Calculated properties

When interstitial O in amorphous In-Ga-Zn oxide (In:Ga:Zn = 3:1:1) (at a site where it rests at charge 0 as a peroxide ion, with O bonded to In at 2.19 Å, In at 2.24 Å, and O bonded to Zn at 2.05 Å, In at 2.21 Å, In at 2.22 Å) is calculated with HSE06 (relaxed in HSE06) (remark: a learned potential made the glass; not checked against measurements, and a related check on crystals missed; the RPA puts such levels lower in energy; one site in one model), the transition level below conduction band (0/-2) is 0.67 eV.
When SiIN(CH3)2(ads) on the mixed Si–Ti termination of C54-TiSi2(131) (unit cell edges a < b < c) is calculated with rev-vdW-DF2 (remark: a bond is so stretched that an adsorbate may be little more than its pieces; some starts fell apart, so it may be short-lived), the shortest bond from adsorbate N to surface Ti is 2.42 Å, the shortest bond from adsorbate Si to surface Si is 2.34 Å, the shortest bond from adsorbate Si to surface Ti is 2.67 Å, the shortest bond from adsorbate I to surface Ti is 2.72 Å, the C-N bond length within the adsorbate is 1.48 Å and the N-Si bond length within the adsorbate is 1.80 Å.
We ran BEEF-vdW on rev-vdW-DF2 geometries on an ordered monolayer of the alcohol C12H26O (R-OH → RO* + H*, R = dodecyl, H* on a surface anion) on clean anatase TiO2(101) surface (5.17 × 10¹⁴ molecules/cm², 2 per cell) (remark: this kind of calculation missed its lab check; such changes were mostly too negative; protons moved, so the layer isn't quite the equation's product) and found that its change in work function on coating (the step in the vacuum level, with no band bending) is -1.76 eV.
When dichlorodimethylsilane adsorbed on pristine TiN(100) (surface cell area 1.16 nm²) is calculated with transition-state theory on optB88-vdW//r2SCAN+rVV10 (remark: not checked against measurements), the Arrhenius activation energy of molecular desorption (250 °C) is 1.33 eV, the log10 of the rate constant of molecular desorption in s⁻¹ (150 °C) is 2.0, the log10 of the rate constant of molecular desorption in s⁻¹ (250 °C) is 5.0, the log10 of the rate constant of molecular desorption in s⁻¹ (350 °C) is 7.1 and the log10 of the rate constant of molecular desorption in s⁻¹ (450 °C) is 8.5.
When the hydrogen–hydrogen complex (H_i–H_i) in tetragonal HfSiO4 [I41/amd, No. 141] (charge state -2) is calculated with r²SCAN, the Bader charge of O (mean over 2 atoms 3.1 Å from the defect's centre) is -1.45 e, the Bader charge of O (mean over 2 atoms 3.2 Å from the defect's centre) is -1.47 e and the Bader charge of Hf (one atom 3.3 Å from the defect's centre) is 2.71 e.
We ran r2SCAN+rVV10 on the reaction Hf(NMe2)4 → HfC8H24N4(H)* (in which the surface's O-H bond parts, with what it took from the surface in brackets; Hf(NMe2)4 = tetrakis(dimethylamido)hafnium) at a full inhibitor layer of trimethoxy(propyl)silane (bound by Si(nPr)(OMe)3 + H* → SiC5H13O2* + CH4O; 2.5 per nm²), less one molecule per cell, on a-HfO2 with an OH site density of 6.7 sites/nm² (surface cell area 1.19 nm²) (remark: one patch of a glass that a learned potential made) and found that its Bader charge of the reacting O atom at the transition state is -1.32 e, its Bader charge of the reacting H atom at the transition state is 0.59 e and its Bader charge of the reacting N atom at the transition state is -1.23 e.
We ran r²SCAN on a single interstitial Rh atom in a-Ru72B28 (largest-void insertion with ionic relaxation, mean of the per-site values) (remark: a learned potential made the glass) and found that its Bader charge of Rh (at the easiest hop's saddle) is -0.25 e, its Bader volume of Rh (at the easiest hop's saddle) is 14.0 Å³, its magnetic moment of Rh (at the easiest hop's saddle) is 0.0 μB and its distance from Rh to its nearest atom (at the easiest hop's saddle) is 2.07 Å.
When a chromium interstitial (Cr_i) in 2H-MoS2 [P63/mmc, No. 194] is calculated with HSE06 (remark: a lower state may be missing; this method missed its lab check on levels), the zero phonon line (electron capture at charge +2) is 1.13 eV, the relaxation energy (electron capture at charge +2) is 0.07 eV, the emission peak if radiative (electron capture at charge +2) is 1.06 eV and the emission width at 300 K (electron capture at charge +2) is 0.14 eV.
When one bromine atom substituting for silicon in the uppermost plane of the silicon-terminated (112) face of tetragonal MoSi2 (bromine relaxes away from the ideal site) is calculated with rev-vdW-DF2 (remark: this method missed its lab check on pure metals; metastable, as the impurity lies lower away from the site), the substitution energy (Br taken from gaseous HBr minus ½ H2, Si returned to solid Si) is -0.52 eV and the segregation energy (from the like site 4.4 Å deep, negative if this site is favored) is -4.01 eV.
We ran ωB97M-V/SMD//B3LYP-D4 with no outer waters on the aqueous conversion of [In(CH3N5)(OH)2(H2O)3]⁺ (distorted octahedral, singlet, ligand bound by 1 ring N, protonated at ring N) to [In(CH2N5)(OH)(H2O)4]⁺ (octahedral, singlet, ligand bound by 1 ring N) (balanced by liquid water; ligand, in any protonation state: 5-aminotetrazolate) (remark: not checked against measurements) and found that its standard Gibbs energy change at 25 °C is 2.3 kJ/mol.
When a Ga atom (bonded to 4 O; 3.96 Å from the defect) at an O vacancy (charge +2; the missing O was bonded to 1 In, 1 Ga and 2 Zn; nearest metals Ga at 2.0 Å, Zn at 2.1 Å, Zn at 2.2 Å, In at 2.4 Å and Ga at 3.5 Å) in am-InGaZnO4 is calculated with r²SCAN (remark: such values missed their lab check; a learned potential made the glass), the quadrupole coupling C_Q of ⁷¹Ga is -13.3 MHz and the field-gradient asymmetry η is 0.60.
We ran HSE06 on r2SCAN geometries on a Zn atom (bonded to 4 O; 2.81 Å from the defect) at interstitial H (charge -1; as a hydroxyl; nearest metals Zn at 2.4 Å, Zn at 2.6 Å, In at 2.7 Å, In at 2.7 Å and Zn at 2.8 Å) in amorphous In-Ga-Zn oxide (In:Ga:Zn = 2:1:3) (remark: such values missed their lab check; a learned potential made the glass; it may ionize in a larger cell; metals trap two of the electrons, and in HSE06 such forms are almost never as stable as charge +1; includes a lasting rearrangement of the glass; the sign means little, as η is near 1) and found that its quadrupole coupling C_Q of ⁶⁷Zn is -17.8 MHz.